We ran r2SCAN+U on Li3Ni4Al3O10 (P2/m) and found that its mass density is 4.81 g/cm³ and its decomposition energy ΔEd (compound minus competing phases) is 10 meV atom⁻¹.

We ran r2SCAN+rVV10 on NbSCl (P21/m) and found that its mass density is 4.30 g/cm³, its decomposition energy ΔEd (compound minus competing phases) is 73 meV atom⁻¹, its E_coh is 5.17 eV per atom and its DOS at EF is 0.34 per eV per atom.

When KSr2NCl2 (P-3m1) is calculated with r²SCAN, the mass density is 3.32 g/cm³ and the E_coh is 3.81 eV per atom.

When NaInCl2F2 (P2/c) is calculated with r2SCAN+rVV10, the mass density is 3.64 g/cm³, the decomposition energy ΔEd (compound minus competing phases) is 38 meV atom⁻¹ and the E_coh is 3.63 eV per atom.

When Li2Ni3RuO8 (R-3) is calculated with r²SCAN, the mass density is 5.04 g/cm³, the decomposition energy ΔEd (compound minus competing phases) is 9 meV atom⁻¹ and the E_coh is 4.66 eV per atom.

When LaMnPO (P4/nmm) is calculated with r²SCAN, the mass density is 5.49 g/cm³, the decomposition energy ΔEd (compound minus competing phases) is -162 meV atom⁻¹ and the E_coh is 5.58 eV per atom.

When Hg3S2Cl2 (Cmcm) is calculated with r²SCAN, the mass density is 6.40 g/cm³, the decomposition energy ΔEd (compound minus competing phases) is 20 meV atom⁻¹ and the E_coh is 1.94 eV per atom. In experiments on Hg3S2Cl2 (γ (kenhsuite), orthorhombic), the density is 6.82 g/cm³ (metastable phase, from X-ray cell).

We ran r²SCAN on ScHfRh2 (Fm-3m) and found that its mass density is 10.54 g/cm³, its E_coh is 6.31 eV per atom and its DOS at EF is 0.78 per eV per atom.

When Cs2ReCl6 (Fm-3m) is calculated with r2SCAN+rVV10, the mass density is 4.20 g/cm³, the decomposition energy ΔEd (compound minus competing phases) is -134 meV atom⁻¹ and the E_coh is 3.65 eV per atom.

We ran r²SCAN on HfCoCuAl (P3m1) and found that its mass density is 9.57 g/cm³, its decomposition energy ΔEd (compound minus competing phases) is 7 meV atom⁻¹, its E_coh is 5.09 eV per atom and its DOS at EF is 0.27 per eV per atom.

When Hg2AsCl2 (C2/m) is calculated with r2SCAN+rVV10, the mass density is 7.16 g/cm³, the decomposition energy ΔEd (compound minus competing phases) is -8 meV atom⁻¹ and the E_coh is 2.03 eV per atom.

When BaSrInTaO6 (I-4) is calculated with r²SCAN, the mass density is 7.37 g/cm³, the decomposition energy ΔEd (compound minus competing phases) is 14 meV atom⁻¹ and the E_coh is 6.09 eV per atom.

We ran r²SCAN on TmMg8 (P-31m) and found that its mass density is 2.86 g/cm³, its decomposition energy ΔEd (compound minus competing phases) is 38 meV atom⁻¹ and its DOS at EF is 0.53 per eV per atom.

We ran r²SCAN on CrSeI (F-43m) and found that its mass density is 5.14 g/cm³, its decomposition energy ΔEd (compound minus competing phases) is 14 meV atom⁻¹ and its E_coh is 3.16 eV per atom.

When HfOs2Si2 (I4/mmm) is calculated with r²SCAN, the mass density is 13.10 g/cm³, the decomposition energy ΔEd (compound minus competing phases) is 98 meV atom⁻¹, the E_coh is 6.98 eV per atom and the DOS at EF is 0.34 per eV per atom.

When MnO2 (I41/amd) is calculated with r²SCAN, the mass density is 4.75 g/cm³, the decomposition energy ΔEd (compound minus competing phases) is 88 meV atom⁻¹ and the E_coh is 4.89 eV per atom. Experiment gives MnO2 (phase not stated) a density of 5.08 g/cm³. Experiment gives MnO2 (tetragonal, P42/mnm) a cohesive energy of 4.4716 eV per atom (0 K).